First-principles data

Formula & Symmetry & Case & Method & Remark & net magnetic moment of the simulation cell (spin only) [Bohr magnetons] & Maximum spin magnetic moment on a single atom [Bohr magnetons] \\
\hline
beta-Si3N4 & P63/m & In substituting for Si, 1 in 12 & DFT-PBEsol & doubtful: the moment doesn't fit the electron count, so bands are partly filled on this k-mesh & 0.666 & 0.135 \\
MgCd2Zn3O6 & No. 21 & neutral vacant zinc site (site 2 of 2), calculated in a cell of 24 atoms & vdW-DF-cx & - & 2 & 0.349 \\